We ran r2SCAN meta-GGA on ZrYP2 (space group No. 166) and found that its density of states within about 0.2 eV of the Fermi energy is 0.374 states/eV per atom and its mean Fermi velocity ⟨v_F⟩ is 6.520 10⁵ m/s.
We ran r2SCAN meta-GGA on a (110) slab of Ni3Fe2Mn (space group No. 38) (3.7 Å thin film) and found that its density of states within about 0.2 eV of the Fermi energy is 0.606 states/eV per atom, its spin polarization around the Fermi energy is -61.78 % and its largest local magnetic moment (spin contribution) is 4.045 μ_B.
When In4AgAu (space group No. 123) is calculated with r2SCAN meta-GGA, the density of states within about 0.2 eV of the Fermi energy is 0.341 states/eV per atom.
When W6Ag (space group C2/m) is calculated with r²SCAN+rVV10, the density of states within about 0.2 eV of the Fermi energy is 0.489 states/eV per atom.
When a (110) slab of AuTiZr2 (space group No. 123) (6.6 Å thin film) is calculated with vdW-DF, the density of states within about 0.2 eV of the Fermi energy is 1.355 states/eV per atom.
We ran r²SCAN+SOC on AlPd2Y2 (space group No. 127) and found that its density of states within about 0.2 eV of the Fermi energy is 0.556 states/eV per atom.
When a (100) slab of NiTiGe2 (space group No. 129) (5.5 Å thin film) is calculated with HSE03, the density of states within about 0.2 eV of the Fermi energy is 0.554 states/eV per atom.
When a slab model of the (110) surface of RhIrW2 (~8 Å thick, outermost Rh replaced by Cu) is calculated with DFT (PBEsol), the density of states within about 0.2 eV of the Fermi energy is 0.839 states/eV per atom.
When the (100) surface of CrCuAl (space group P4/nmm) (8.8 Å film) is calculated with r²SCAN+rVV10, the density of states within about 0.2 eV of the Fermi energy is 0.566 states/eV per atom.
We ran vdW-DF-cx on a (10-10) slab of Ni2YMgSi2 (space group No. 164) (17.4 Å thin film) and found that its density of states within about 0.2 eV of the Fermi energy is 0.582 states/eV per atom.
When the (110) surface of Sc3Rh2Al (space group P4/mmm) (9.1 Å film) is calculated with rev-vdW-DF2 (remark: doubtful), the density of states within about 0.2 eV of the Fermi energy is 0.722 states/eV per atom.
When a slab model of the (0001) surface of Zn6AgAu8 (slab thickness of about 11 Å, surface indexed in the ordered cell) is calculated with HSE06 hybrid DFT, the density of states within about 0.2 eV of the Fermi energy is 0.252 states/eV per atom.
We ran TM on a (001) slab of Au4La (space group No. 139) (7.2 Å thin film) and found that its density of states within about 0.2 eV of the Fermi energy is 0.430 states/eV per atom.
We ran r2SCAN meta-GGA on a (001) slab of MoTi5 (space group No. 2) (13.2 Å thin film) and found that its density of states within about 0.2 eV of the Fermi energy is 1.420 states/eV per atom.
We ran HSE06 hybrid DFT on a (10-10) slab of In3AgRh2La3 (space group No. 189) (6.5 Å thin film) (remark: doubtful) and found that its density of states within about 0.2 eV of the Fermi energy is 0.528 states/eV per atom.
We ran DFT (PBEsol) on the (100) surface of SrAu3Si2 (space group C2/m) (21.9 Å film) and found that its density of states within about 0.2 eV of the Fermi energy is 0.346 states/eV per atom.
When Cu3Ca (space group No. 166) is calculated with MVS, the density of states within about 0.2 eV of the Fermi energy is 0.380 states/eV per atom and the mean Fermi velocity ⟨v_F⟩ is 7.653 10⁵ m/s.
We ran vdW-DF-cx on a (001) slab of NbTaHf2Ge2 (space group No. 71) (22.0 Å thin film) and found that its density of states within about 0.2 eV of the Fermi energy is 0.610 states/eV per atom.
We ran HSE06 hybrid DFT on the (100) surface of BaMg5Pt2 (space group Immm) (10.8 Å film) (remark: doubtful) and found that its density of states within about 0.2 eV of the Fermi energy is 0.353 states/eV per atom.
We ran r2SCAN meta-GGA on a (0001) slab of Sn2Ta (space group No. 181) (12.3 Å thin film) and found that its density of states within about 0.2 eV of the Fermi energy is 0.813 states/eV per atom.
We ran r²SCAN+rVV10 on a (110) slab of PdCoLaSb2 (space group No. 129) (4.5 Å thin film) and found that its density of states within about 0.2 eV of the Fermi energy is 0.693 states/eV per atom.
When a (100) slab of Ni2ZrSi2 (space group No. 139) (5.6 Å thin film) is calculated with r2SCAN meta-GGA, the density of states within about 0.2 eV of the Fermi energy is 0.728 states/eV per atom.
When a (110) slab of NbTi2Sb (space group No. 123) (12.2 Å thin film) is calculated with r²SCAN+SOC, the density of states within about 0.2 eV of the Fermi energy is 0.819 states/eV per atom.
We ran BLYP on a slab model of the (110) surface of Au2La (~8 Å thick, outermost Au replaced by Ag) and found that its density of states within about 0.2 eV of the Fermi energy is 0.825 states/eV per atom.
We ran DFT-LDA on a (110) slab of RhRuZr4 (space group No. 123) (9.3 Å thin film) and found that its density of states within about 0.2 eV of the Fermi energy is 0.982 states/eV per atom.
When a (010) slab of Ag2Te3 (space group No. 71) (8.7 Å thin film) is calculated with HISS, the density of states within about 0.2 eV of the Fermi energy is 0.227 states/eV per atom.
When the (10-10) surface of Sc4PtNi2Au (space group R-3m) (6.6 Å film) is calculated with HSE03, the density of states within about 0.2 eV of the Fermi energy is 0.593 states/eV per atom.
When a (11-20) slab of Al6Cu3Mn (space group No. 156) (4.1 Å thin film) is calculated with r2SCAN meta-GGA (remark: doubtful), the density of states within about 0.2 eV of the Fermi energy is 0.359 states/eV per atom.
When a (11-20) slab of In2AuNi (space group No. 164) (4.2 Å thin film) is calculated with HISS, the density of states within about 0.2 eV of the Fermi energy is 0.415 states/eV per atom.
We ran r2SCAN meta-GGA on a nanosheet of SnTi2NbS8 (space group No. 5) (2 ML) and found that its density of states within about 0.2 eV of the Fermi energy is 0.343 states/eV per atom.
When a sheet of 1T-TaS2 (space group P-3m1) (3 layers) is calculated with rev-vdW-DF2, the density of states within about 0.2 eV of the Fermi energy is 0.517 states/eV per atom.
When Sn4InSr (space group No. 71) is calculated with HSE06 hybrid DFT, the density of states within about 0.2 eV of the Fermi energy is 0.347 states/eV per atom.